Simulation summary

compound & space group & functional & net magnetic moment [μB/atom] \\
\hline
monoclinic ZrO2 & P21/c & DFT (PBE) & 0.00 \\
(PCl3)(BrCl) & P1 & r2SCAN+D4 & 0.00 \\